{"formula": "anatase TiO2 with 2 La for Ti and 1 W for Ti in 8 formula units", "case": "lowest arrangement found, stress-free, space group P1, the ideal anatase cell's axes a ≤ b", "xc": "PBEsol on r²SCAN+rVV10 geometries", "remark": "not checked against measurements; the anatase cell is probably only metastable; the anatase cell is partly reconstructed", "site-averaged aa component of the W Born effective charge tensor [e]": 4.41, "mean W BEC along b [e]": 7.11, "mean cc component of the Born effective charge tensor of W [e]": 5.47, "site-averaged aa component of the O Born effective charge tensor [e]": -2.65, "mean O BEC along b [e]": -2.81, "mean cc component of the Born effective charge tensor of O [e]": -2.36}